Computed values

| crystal | functional | remark | thermochemical threshold energy at 0 K [eV] |
|---|---|---|---|
| the gas-phase dissociative ionization e⁻ + CoCl2(PH3) → CoCl(PH3)⁺ + Cl + 2 e⁻ | ωB97M-V//ωB97X-D3(BJ) | not checked against measurements | 11.12 |
| electron-impact cracking of MoClBr3 gas to MoBr3⁺ + Cl + 2e⁻ | r2SCAN-D4//ωB97X-D3(BJ) | not checked against measurements | 12.13 |
| electron-impact dissociative attachment of SnH2Br2 gas forming SnH2Br and Br⁻ | r2SCAN-D4//ωB97X-D3(BJ) | not checked against measurements | -0.04 |
| gas-phase dissociative ionization e⁻ + ZrCpMe3 → ZrCpMe2 + CH3⁺ + 2 e⁻ | B2GP-PLYP-D3(BJ)//ωB97X-D3(BJ) | not checked against measurements | 12.85 |